At the r2SCAN+U level, the (11-20) surface plane of NiInGaF6 in P312, #149 (F-terminated, with F beneath, from the bulk band edges) shows a conduction band minimum below the vacuum level of 2.95 eV.